Computed values

r2SCAN + SOC predicts that Hg3BeSe4 [I-42m] (remark: The undoped crystal's own electrons and holes change the coefficient by 10 μV/K or more up to 10¹⁹ per cm³ at 600 K and up to 10¹⁹ at 900 K, and the second set's often at heavier doping and lower temperature too. Those values, of which some even have their sign reversed, hang on the gap, and on giving electrons and holes the same relaxation time. r2SCAN usually makes a gap too narrow. HSE06 gives these bands a gap of 0.71 eV) has an intrinsic Seebeck coefficient at 300 K with DOS scattering of -378 uV/K, an intrinsic Seebeck coefficient at 600 K with DOS scattering of -173 uV/K and an intrinsic Seebeck coefficient at 900 K with DOS scattering of -113 uV/K. r2SCAN+rVV10 and r2SCAN gives triclinic In₂Se₂Te₂Zn [P1] a maximum longitudinal piezoelectric coefficient e33* of 0.23 C/m2, a maximum longitudinal piezoelectric strain coefficient of 4.8 pC/N, a largest shear piezoelectric modulus d of 8.7 pC/N, an unsigned hydrostatic piezo coefficient dh of 0.2 pC/N, a maximum longitudinal piezoelectric voltage coefficient of 48.5 mV m/N and a max. coupling kt² of 0.8 %. r2SCAN + SOC predicts that holes in the valence band of trigonal ordered HfSe₀.₅S₁.₅ [P3̄m1] (remark: The undoped crystal's own electrons and holes change the coefficient by 10 μV/K or more up to 10¹⁸ per cm³ at 900 K, and the second set's often at heavier doping and lower temperature too. Those values hang on the gap, and on giving electrons and holes the same relaxation time. r2SCAN usually makes a gap too narrow. HSE06 gives these bands a gap of 1.44 eV) has a thermoelectric power at 300 K and a carrier density of 1e+18 cm⁻³ of 575 uV/K, a thermoelectric power at 300 K and a carrier density of 1e+19 cm⁻³ of 377 uV/K, a thermoelectric power at 300 K and a carrier density of 1e+20 cm⁻³ of 187 uV/K and a thermoelectric power at 300 K and a carrier density of 1e+21 cm⁻³ of 46 uV/K. r2SCAN+U gives rhombohedral Cs₄CdNi₃F₁₂ (cesium cadmium nickel fluoride) [R3̄m] (300 K) a frequency below which phonons contribute 50% of κL of 38 cm-1 and a frequency below which phonons contribute 90% of κL of 146 cm-1.